Computed values

1. InGaZnO4 (R3m) with Sb on 11.1% of the Zn sites (1.4×10²¹ cm⁻³), crystal with Ga and Zn in separate layers, periodic array of neutral dopants, at the undoped r2SCAN lattice, site symmetry m, no spin-orbit coupling: HSE06 on r²SCAN geometries (remark: not checked against measurements; another form is close in energy, and other methods may prefer it) computed band centre of the Sb s gap band above the VBM 1.80 eV, computed low-energy edge of the Sb s gap level, E − EV 1.73 eV, computed upper limit of the Sb s impurity level in the bandgap, referenced to the VBM 1.88 eV, Sb s gap-state filling 100 %, Sb-projected weight of the Sb s-derived gap state 32 %